Simulation summary

| formula | system | theory | remark | result |
|---|---|---|---|---|
| Sb$_{2}$Te$_{3}$ (antimony telluride) | struck Sb lattice atom, tetradymite structure, 6-fold coordinated by Te, 140-atom supercell at 0 K, r2SCAN+rVV10 lattice constants, recoil ~3° from [10$\bar{1}$0] and 42° from a bond direction, impact parameter 2.1 Å with the Te atom 2.4 Å ahead, single trajectory at 9.95 eV recoil energy | r²SCAN molecular dynamics | - | ΔE$_{pot}$ at 8.03 fs (relative to the pristine crystal) 0.22 eV; ΔE$_{pot}$ at 10.9 fs (relative to the pristine crystal) 0.39 eV; ΔE$_{pot}$ at 16.71 fs (relative to the pristine crystal) 0.91 eV; ΔE$_{pot}$ at 22.72 fs (relative to the pristine crystal) 1.66 eV; ΔE$_{pot}$ at 35.83 fs (relative to the pristine crystal) 3.51 eV; ΔE$_{pot}$ at 51.38 fs (relative to the pristine crystal) 4.08 eV |
| oxygen transfer from adsorbed CH$_{3}$O to the Si-terminated HfSi(210) surface (b < c < a setting) to form adsorbed CH$_{3}$ | - | rev-vdW-DF2 | this method missed its lab check; a structure isn't fully relaxed | transition-state energy relative to the adsorbed reactant 1.31 eV |